DFT results

* interstitial S at the asymmetric 52.2° grain boundary (3 -4 0)/(2 -11 10) (Σ75) in fcc Cu, site ranked 45 of 62 from the most stable by a learned potential, 1.04 solute atoms per nm²: r2SCAN (remark: the solute changed the boundary's structure) d_min(S-Cu) 2.30 Å, net Bader charge of the S solute atom -0.78 e, volume of the Voronoi polyhedron around the S solute 11.5 Å³
* the aqueous equilibrium [CuO(H2O)4]⁺ ⇌ [Cu(OH)3(H2O)] + H2O + H⁺: ωB97M-V/C-PCM//B3LYP-D4 with no outer waters and a literature proton hydration energy (remark: the same calculation in ωB97M-V/SMD missed its lab check) acid dissociation constant (pKa) at 25 °C 0.8
* the (203)[010] symmetric tilt grain boundary in C11b MoSi2: r2SCAN distance from the center of the largest interstitial hole to the nearest nucleus 2.14 Å
* one Ag atom on free-standing pristine graphene, at 4% biaxial tension, where it lands: r2SCAN+rVV10 (remark: this method missed its lab check) atom-to-midplane distance of the sheet 2.59 Å